Crystal & Symmetry & Case & Method & Remark & Average residual resistivity per at.% over crystal directions, dilute limit [μΩ cm per at.%] \\
\hline
CuAl & C2/m & added Al atom, having taken the site of one Cu, which it pushed off, cell with β = 125° & PBEsol + defect scattering theory & not checked against measurements; less reliable, as a host atom has left its site & 6.40 \\